Formula  Space group  Method  Remark  Mean electron mass [m_e]
Sb2SSe2  R-3m  TASK  -  0.19
CsRb2K2LiBi2  R-3m  mBEEF  -  0.14
Mg3Zn3SeO5  R32  PBEsol+D3  -  0.18
Rb2NaRhBr6  P-3m1  r2SCAN meta-GGA  -  1.11
KTlCdSnTe4  I222  r2SCAN meta-GGA  -  0.32
Mg6STe4Se  C2  GLLB-SC  doubtful  0.29
Cu3CaYS4  P-43m  DFT (PBEsol)  -  0.26
ZrS2Br2  P-1  HSE06+D3(BJ)  doubtful  2.47